First-principles data

| Crystal | Symmetry | System | Functional | Remark | Result |
|---|---|---|---|---|---|
| AuCu4Sn | F-43m | neutral Au on the Sn site, periodic cell with 24 atoms | HSE06 | - | density of states within about 0.4 eV of the Fermi level 0.285 states/eV per atom |
| BaPdSeS | P21/m | - | ωB97X | - | calculated band gap 5.55 eV |
| ZrSn2SSe5 | Cm | N dopant on a S site, with 25% nitrogen | r2SCAN+D3(BJ) | - | lattice constant a 13.80 Å; lattice constant b 3.769 Å; lattice constant c 9.087 Å; mean distance from the doped site to its 3 nearest neighbours 2.098 Å; change in volume per atom -2.071 % |
| Sc5S2 | C2/c | (001) facet, film thickness 6.2 Å | r2SCAN+D3(BJ)-ATM | - | work function 3.32 eV |
| CdZn2HgTe4 | I-4 | - | HSE06 | - | volume 32.0 Å³/atom |
| MgYPd | P-62m | - | r2SCAN+D3(BJ)-ATM | - | formation energy -0.70 eV/atom |
| niobium diboride (NbB2) | P-3m1 | O dopant on a B site, substitution level 1/36 | r²SCAN | - | substitution energy 0.91 eV |
| Sn3Ge13 | Cm | neutral Ge vacancy (site 4 of 9), periodic cell with 32 atoms | HSE06 | - | calculated gap between filled and empty levels 0.000 eV |
| strontium trisulfide (SrS3) | P-421m | - | HSE06 | - | calculated band gap 2.65 eV |
| SrInBF6 | P1 | nanosheet, 2-layer-thick film | rVV10 | - | calculated band gap 1.98 eV |
| Zr3Ni2PdAl3 | P-62m | - | PBEsol | - | reflectance at 589 nm 59.74 %; refractive index at 589 nm 3.618; extinction coefficient at 589 nm 3.824; refractive index at 193 nm 1.518; extinction coefficient at 193 nm 1.845 |
| Mo3C2Si | P63/mmc | W dopant on a Mo site (6-fold site), substitution level 1/24 | r²SCAN | doubtful: the cells may differ in a second way, such as a distortion that only some of them made, so their differences needn't come from the stated change | lattice constant a 3.096 Å; lattice constant c 17.26 Å; mean distance from the doped site to its 6 nearest neighbours 2.163 Å; change in volume per atom -0.156 % |
| RuPt2Al4 | R-3m | Co dopant on a Pt site, substitution level 1/8 | PBEsol | - | density of states within about 0.4 eV of the Fermi level 0.382 states/eV per atom |
| TiMoPd6 | Pmm2 | neutral Mo on the Ti site, periodic cell with 32 atoms | r²SCAN | - | mean outward shift of the defect site's first shell of neighbours -0.007 Å; largest shift of a host atom 0.017 Å |
| Ga2AlP3 | Cc | (010) surface, 11.6 Å film | HSE06 | - | calculated smallest direct gap 2.477 eV |
| FeBi2F8 | C2/m | - | r2SCAN+rVV10 | - | formation energy -2.55 eV/atom |
| YAl | Pm-3m | (110) surface, 10.1 Å film | r²SCAN | - | mean distance to the nearest neighbour 3.099 Å; distance between the film's outermost nuclei 8.038 Å; shortest distance between two atoms 3.083 Å |
| Co2PtNi | I4/mmm | neutral Ni on the Pt site, 36-atom simulation cell, with respect to the elemental phases | MS-PBEl | doubtful: it includes the strain energy of another functional's geometry | formation energy 0.58 eV |
| ScV2Ga4 | I4/mmm | (101) facet, film thickness 12.0 Å | LDA | doubtful: it includes the strain energy of another functional's geometry | surface energy 1.88 J/m2 |
| Co2PtCu4Al3 | P3m1 | Ni dopant on a Cu site (site 4 of 4), substitution level 1/12 | r²SCAN | - | substitution energy -0.13 eV |
| Np2Pd2In | P4/mbm | Ga dopant on an In site, substitution level 1/6 | rVV10 | not the ground state | largest spin moment on one atom 3.423 μB |
| Ta4Pt5Zn | P4/mmm | (101) surface, 5.6 Å film | r2SCAN+SOC | doubtful | density of states within about 0.2 eV of the Fermi level 0.706 states/eV per atom |
| TaNb6C2N5 | P-6m2 | - | PBEsol+DMFT | - | largest lasting moment of a d shell in the paramagnet 0.093 μB; largest instantaneous moment of a d shell 1.627 μB |
| FeCo3Pd2 | P3m1 | - | PET-OMat-S (machine-learned potential) | - | bulk modulus 150 GPa |